compound	symmetry	system	method	remark	result
α-cristobalite SiO<sub>2</sub>(101) with a single-silanol density of 4.9 nm⁻²	-	band of the O-H stretch of OH bonded to Hf and Si (one mode per cell) at the reacting site before the step Hf-O-H* + SiH(NMe2)3 → Hf-O-SiH(NMe2)2* + HNMe2 (earlier: HfCl4 binds at O-H and loses Cl as HCl, then H2O replaces the grafted group's Cl with OH, releasing HCl (three times)), cell area 1.6 nm²	rev-vdW-DF2	such values missed their lab check in r2SCAN+rVV10	harmonic wavenumber 3574 cm⁻¹
amorphous multicomponent oxide with In, Ga and Zn cations in a mole ratio of 3:1:2	-	hydroxyl's O at interstitial H (charge -1; with two electrons trapped on metals)	r2SCAN meta-GGA	such values missed their lab check; a learned potential made the glass; most sites may ionize in a larger cell; some sites aren't minima in HSE06; some sites include a lasting rearrangement of the glass; most sites are probably less stable than at charge +1	average absolute quadrupolar coupling constant C_Q of O-17, 3 sites bonded to 1 In, 1 Ga and 1 Zn 5.08 MHz; mean absolute ¹⁷O NQCC (C_Q) for the 3 sites with a first coordination shell of 1 In and 2 Zn 5.28 MHz
4H-SiC(0001), with one H on each top Si atom, after replacing 6.1 H per nm² by Cl	-	0.98 nm² cell	r2SCAN+rVV10	on the hexagonally stacked one of this polytype's two terraces	number of back bonds broken in the simulation cell 0
amorphous In-Ga-Zn oxide (In:Ga:Zn = 5:1:6)	-	O atom (bonded to 1 In and 2 Zn; 2.44 Å from the defect) at interstitial H (charge +1; as a hydroxyl; nearest metals In at 2.6 Å, In at 2.6 Å, Zn at 2.7 Å, Zn at 2.7 Å and In at 3.0 Å)	r2SCAN meta-GGA	such values missed their lab check; a learned potential made the glass	¹⁷O NMR quadrupolar coupling parameter C_Q -2.49 MHz; η<sub>Q</sub> 0.77
the reaction chd* → cyclo[CH2CHCHCHCHCH]* + H* on Ru(0001) precovered with 1.3 PhEt per nm²	-	1.59 nm² cell, PhEt: ethylbenzene, chd: 1,3-cyclohexadiene	RPBE//rev-vdW-DF2	any barrier to entering the layer is left out; the top lies below the separated reactants or products	apparent activation barrier, referenced to the gas-phase reactant -0.11 eV
monoclinic ZrO2	P21/c	Pd on Zr's site, net spin 2 μB at charge +2 and 1 μB at charge +1, in a metastable form at charge +1	HISS	the same atoms are lower as another defect; such values missed their lab check	E<sub>em</sub> for electron capture at q = +2 (vertical, if radiative) 4.11 eV
diffusion of Mg through the fcc Al lattice	-	-	r2SCAN meta-GGA	this method missed its lab check	activation enthalpy of diffusion, including any defect formation enthalpy 1.44 eV
GaSb	F-43m	recoiling Ga atom, bonded to 4 Sb, 144-atom cell at 0 K, kicked along [-1 -0.72 0.65], 11° from pointing at a bonded neighbour, on a line that passes 0.5 Å from the Sb atom 2.6 Å ahead	r2SCAN molecular dynamics	-	largest single-atom E<sub>kin</sub> excluding the struck atom, following a recoil of 6.91 eV 4.1 eV; largest single-atom E<sub>kin</sub> excluding the struck atom, following a recoil of 8.29 eV 5.1 eV; largest single-atom E<sub>kin</sub> excluding the struck atom, following a recoil of 9.95 eV 6.2 eV; largest single-atom E<sub>kin</sub> excluding the struck atom, following a recoil of 11.9 eV 7.6 eV; largest single-atom E<sub>kin</sub> excluding the struck atom, following a recoil of 17.2 eV 11.3 eV
alpha-Al<sub>2</sub>O<sub>3</sub>	R-3c	Cl dopant on an O site complexed with a Zr dopant on an Al site, charge 0, spin 1, about C1 symmetry, nucleus: Al with 5 O at 1.77 to 2.04 Å and 1 Cl at 2.11 Å, 4.0 Å from the atom with the most spin	HSE06 hybrid DFT	the ground state is unsure; the isotropic part lacks core polarization	a<sub>iso</sub>(²⁷Al) 34.6 MHz; ²⁷Al anisotropic hyperfine constant b (A∥ = a + 2b) 1.69 MHz
surface reaction CCH<sub>2</sub>CHCCCHCHC_ads → CH<sub>2</sub>CHCCCHCHC_ads + C<sub>ads</sub> over Ir(100)	-	-	rev-vdW-DF2	this method missed its lab check	intrinsic activation energy of the surface step, from the adsorbed reactant 1.63 eV
wurtzite AlN	P63mc	interstitial Al, net spin 1 μB at charge 0 and 0 μB at charge -1, in a metastable form at charge 0	r2SCAN meta-GGA	such barriers missed their lab check, and real ones can be far lower	classical barrier for electron capture at charge state 0 (configuration-coordinate diagram) 0.09 eV; ΔE<sub>b</sub> for e⁻ capture (Marcus), initial charge state 0 0.06 eV
otherwise clean Si0.75Ge0.25(001)-2×1	-	loss peak (mostly the Si-H stretch of SiH bonded to three Si) in the infrared difference spectrum (after less before, reacting groups only, field normal to the surface, 20 cm-1 line width) of the step H* + H* → H2(g) (at the two atoms of one dimer (Si-H and Si-H)), 2.4 nm² cell	r2SCAN+rVV10	the product may have lower forms	harmonic wavenumber 2168 cm⁻¹
polar orthorhombic (Pca21) ZrO2 with La on 3.12% of the cation sites and V on 3.12% of the cation sites	-	stress-free, one quasi-random Zr30LaVO64 cell, uniform polarization reversal with the polar and spacer layers swapping roles	r2SCAN meta-GGA	the same calculation in r2SCAN+rVV10 missed its lab check; real films switch at far lower fields	forward intrinsic coercive field (maximum-slope estimate from the switching path) 6.3 MV/cm; E<sub>c</sub> (intrinsic, max. path slope, backward) 7.1 MV/cm
clean gold (111) surface	-	ordered monolayer of the thiol C11H24OS (R-SH → RS* + ½ H2, R = 11-hydroxyundecyl), packing density 5.49 molecules/nm², 2 per supercell	r2SCAN+rVV10 on rev-vdW-DF2 geometries	this kind of calculation missed its lab check; without the metal adatoms that real thiolates bind; such changes were mostly too negative; without the herringbone reconstruction	work function difference (coated minus uncoated) -0.82 eV
Ga_Si point defect close to the interface of amorphous SiO<sub>2</sub> on amorphous InGaZnO<sub>4</sub>	-	1.3 Å from interface 1 in a-SiO<sub>2</sub>, coordinated by 4 O	HISS	one site in one model; a metastable level in HSE06; involves a charge at which the stack's own anions bond to each other; the same calculation in HSE06 missed its lab check	thermodynamic transition level ε(+1/0) relative to the valence band maximum of amorphous InGaZnO<sub>4</sub> 1.57 eV
Ca migration along the fcc Rh Σ11 (113)[1-10] symmetric tilt GB	-	-	DFT (PBEsol)	the same calculation in r2SCAN missed its lab check	ΔE<sub>sub</sub> of Ca relative to the most stable Ca state there 0.00 eV; energy of the Ca_Rh–V_Rh pair relative to the most stable Ca state there 0.11 eV
an O vacancy near the interface of amorphous SiO2 on monolayer MoS2	-	2.5 Å into the amorphous SiO2 from interface 1, total charge 0, reaction: Si-Si + NH3 → Si-NH2 + H-Si	r2SCAN+rVV10	one path at one site in one model; not checked against measurements	forward energy barrier 1.34 eV; reverse barrier 2.73 eV; reaction energy, ΔE -1.39 eV
borosilicate glass with four B to 15 Si (modelled as Si30B8O72)	-	reaction Si-O + HCl → Si-Cl + H-O of one molecule with one Si-O bond, mean over 3 typical bonds	r2SCAN on r2SCAN+rVV10 geometries	barely checked against measurements; the glass is a bond-switching model; probably about 0.2 eV too low, to judge by coupled cluster on molecules	saddle-point energy (isolated molecule + pristine glass taken as zero) 1.81 eV; reaction barrier measured from the molecule's most stable state beside the bond 1.64 eV
a-Si<sub>2</sub>N<sub>2</sub>O (1.7 NH<sub>2</sub> nm⁻², 3.4 OH nm⁻², 3.4 NH nm⁻²)	-	etch step (*N)(*O)2Si(NH2) + HF(g) + H2O(g) → (*N)(*O)2SiF + H2O(g) + NH3(g) (HF replacing NH2, with H2O as the proton's relay), site: Si, initial bonds: O 1.63 Å, O 1.64 Å, N 1.71 Å, N 1.72 Å, bond broken: 1.71 Å, cell area: 1.18 nm²	HSE06-D3(BJ)//r2SCAN+rVV10	r2SCAN+rVV10 missed its lab check on barriers; its edge-sharing tetrahedra may be unusually reactive; one patch of a glass that a learned potential made; one site of one small amorphous model; the surface is metastable, as it has a lower form	activation barrier relative to the adsorbed reactants 0.78 eV
monoclinic HfO2	P21/c	Nb on Hf's site next to interstitial H, charge +1, spin 1/2, about C1 symmetry, nucleus: O with 1 H at 1.91 Å, 1 Nb at 2.05 Å and 2 Hf at 2.08 to 2.14 Å, 2.05 Å from the atom with the most spin	r2SCAN on HSE06 geometries	-	nuclear quadrupole coupling constant of ¹⁷O -1.52 MHz; ∫(ρ↑ − ρ↓) dV over the atom's Voronoi cell 0.034 electrons
orthorhombic Hf0.5Zr0.5O2 between TiN(111) electrodes with 5.6 more O per nm²	-	N atom (bonded to 6 Ti at 2.05 to 2.14 Å; 3.0 Å from the defect's centre; 1.1 Å into the electrode from the electrode's outer plane that the polarization points towards) at C on N's site (1.1 Å into the electrode from the electrode's outer plane that the polarization points towards) in a stack	LAK ΔSCF on r2SCAN geometries	atoms' shifts narrowly missed their lab check; one small model of the interface; the oxide has a head-to-head domain wall	N 1s BE (vs. E<sub>F</sub>, calibrated to one measured line) 397.46 eV; N 1s core-level shift relative to the mean binding energy inside the defect-free electrode 0.56 eV
Mn at the Σ11 (332)[1-10] symmetric tilt grain boundary in bcc Mo	-	substituting for Mo, 4.3 solute atoms per nm²	DFT (PBEsol)	the functionals differ on the solute's moment	m_Mn, magnetic moment of the Mn solute 0.00 μ_B
amorphous InGaO_x (In/Ga = 1/5)	-	O atom (bonded to 1 In and 2 Ga; 2.88 Å from the defect) at an O vacancy holding one H (charge +1; as H on metal; the missing O was bonded to 3 Ga; nearest metals Ga at 1.9 Å, Ga at 2.1 Å, Ga at 2.4 Å, Ga at 3.4 Å and Ga at 3.6 Å)	r2SCAN meta-GGA	such values missed their lab check; a learned potential made the glass; includes a lasting rearrangement of the glass	¹⁷O NMR quadrupolar coupling parameter C_Q 6.33 MHz; η<sub>Q</sub> 0.09
reaction SiH3CH3* → SiH2CH3* + H* on Si-terminated IrSi(011) (axes b < a < c) precovered with 8.9 CH3 per nm²	-	surface cell area 1.57 nm²	harmonic transition-state theory on optB88-vdW//rev-vdW-DF2	the same calculation in rev-vdW-DF2 missed its lab check on clean surfaces' barriers; the layer rearranges into a lower form than its reference; the layer has a lower arrangement that the search missed; counts from the reactant's rearranged layer; the top may be too high, as its layer is in a higher form than the reactant's	log10 of the forward rate constant in s⁻¹ at 200 °C -12.8; log10 of the forward rate constant in s⁻¹ at 300 °C -8.7; log10 of the forward rate constant in s⁻¹ at 400 °C -5.8